Computed values

- BaCaZn (P2<sub>1</sub>/m, No. 11): r2SCAN meta-GGA DOS within ~0.4 eV of E<sub>F</sub> 0.927 states/eV per atom
- Sc4PtPd2Zn (R-3m), Lu substituting for Sc (14-fold site), 1 in 16: HSE06 hybrid DFT DOS within ~0.4 eV of E<sub>F</sub> 0.512 states/eV per atom
- HfNbRh<sub>6</sub> (P4/mmm, No. 123): HSE06 hybrid DFT DOS within ~0.4 eV of E<sub>F</sub> 0.456 states/eV per atom
- TiRhPdCu (Pmmm, No. 47): AM05 DOS within ~0.4 eV of E<sub>F</sub> 0.402 states/eV per atom
- tungsten hemicarbide (P-31m, No. 162): r2SCAN meta-GGA DOS within ~0.4 eV of E<sub>F</sub> 0.530 states/eV per atom
- ytterbium nickel borocarbide (I4/mmm, No. 139), Fe replacing Ni, dopant: Fe, 10%: r²SCAN+SOC (remark: doubtful: the average over energy may be far from the value at the Fermi level itself, and can even change the other way) DOS within ~0.4 eV of E<sub>F</sub> 1.553 states/eV per atom
- CaIrAu (Imma, No. 74): HSE06 hybrid DFT DOS within ~0.4 eV of E<sub>F</sub> 0.512 states/eV per atom
- Ta<sub>3</sub>Nb<sub>4</sub>N<sub>7</sub> (I4/mmm, No. 139), Bi replacing Nb (site 1 of 2), dopant: Bi, 25%: rev-vdW-DF2 DOS within ~0.4 eV of E<sub>F</sub> 0.411 states/eV per atom
- TaW3Se8 (Imm2), As substituting for Se (site 4 of 4), 1 in 16: GFN1-xTB (tight binding) DOS within ~0.4 eV of E<sub>F</sub> 0.442 states/eV per atom
- MgRhNiIn (F-43m, No. 216), neutral interstitial H atom, 32-atom supercell: vdW-DF3-opt2 (remark: doubtful) DOS within ~0.4 eV of E<sub>F</sub> 0.446 states/eV per atom
- 6R-tantalum disulphide, Bi replacing S (site 4 of 4), on 1 of 16 sublattice sites: DFT-LDA DOS within ~0.4 eV of E<sub>F</sub> 0.530 states/eV per atom
- RuRh<sub>5</sub>Al<sub>6</sub> (Immm, No. 71), Sn replacing Al (next to 6 Rh and 2 Ru), on 1 of 12 sublattice sites: HSE06 hybrid DFT (remark: doubtful) DOS within ~0.4 eV of E<sub>F</sub> 0.166 states/eV per atom